Calculated properties

According to r2SCAN, Na3NiAu2Bi3 (No. 189) (slab: large) (remark: +0.19 eV on another face) has an adsorption energy of H less that of CO by r2SCAN of 1.23 eV. According to r2SCAN, SrCu4As2 (No. 166) (slab: large) (remark: −0.07 eV and +0.54 eV on other faces) has an adsorption energy of H less that of CO by r2SCAN of 0.61 eV.